First-principles data

| formula | space group | method | abs. cross section per particle volume (small sphere in water, 400–700 nm) [μm²/μm³] | abs. cross section per particle volume (small sphere in water, 700–1350 nm) [μm²/μm³] |
|---|---|---|---|---|
| CaAg6Sn6 | Immm | r²SCAN | 12 | 3.3 |
| TaVMo6 | P4/mmm | r²SCAN | 10 | 3.8 |
| LaYCo4B4 | P4/mmm | r²SCAN | 19 | 5.8 |
| Al8BC5 | R-3m | r²SCAN | 2.3 | 17 |
| Ag3Sn4 | C2/m | r²SCAN | 12 | 2.2 |
| AlB2-type ThSi2 | - | r²SCAN | 14 | 3.8 |
| MoPt2 | Cmcm | r²SCAN | 6.7 | 2.7 |
| HfNi4Zn8 | I4/mmm | r²SCAN | 17 | 5.2 |
| La2Cu3Ga5 | P-4m2 | r²SCAN | 14 | 4.6 |
| CuSe2 | C2/m | r²SCAN | 20 | 13 |
| Pd7InGa2 | I4/mmm | r²SCAN | 19 | 4.8 |
| Pd2Ag5Ga | Pbam | r²SCAN | 28 | 2.9 |
| SrPd3Pt2 | P6/mmm | r²SCAN | 17 | 4.2 |
| Ca4PdZn | P4/mmm | r²SCAN | 54 | 5.5 |
| Mg2PdSi2 | C2/m | r²SCAN | 12 | 7.3 |
| Sr2LaFe2O7 | I4/mmm | r2SCAN+U | 4.6 | 14 |
| AgZn6Ga5 | Pmmm | r²SCAN | 6.7 | 1.9 |
| CoSi4 | I4/mmm | r²SCAN | 12 | 4.1 |
| ScZrNiRu | Pmmm | r²SCAN | 13 | 7.2 |
| YB6 | Pm-3m | r²SCAN | 11 | 27 |
| CaInP | P4/nmm | r2SCAN+rVV10 | 18 | 10 |
| LaZn2Ga5 | Immm | r²SCAN | 9.1 | 2.2 |
| YAg2Al3 | P6/mmm | r²SCAN | 12 | 4.2 |
| Ag5Al7 | Pmm2 | r²SCAN | 8.0 | 1.7 |
| beta-Zr | Im-3m | r²SCAN | 22 | 3.9 |
| ZrOsAs | P-62m | r²SCAN | 10 | 4.6 |
| NbCuSi | I4/mmm | r²SCAN | 12 | 4.6 |
| Y3Mg3Rh2Ir | P-62m | r²SCAN | 16 | 4.5 |
| SrIn6Sn2 | P4/mmm | r²SCAN | 8.6 | 2.2 |
| SrCu2Zn | R3m | r²SCAN | 33 | 4.3 |
| Sc3Pt2 | R-3 | r²SCAN | 20 | 5.4 |
| SrZnAl3 | I-4m2 | r²SCAN | 9.8 | 5.5 |